Cs<sub>2</sub>NaP in #194
functional: r2SCAN meta-GGA
hole conductivity effective mass (directional harmonic mean): 2.608 mₑ
G<sub>VRH</sub>: 6.64 GPa
VRH-averaged elastic modulus E: 16.34 GPa
C11: 28.89 GPa
C12: 9.61 GPa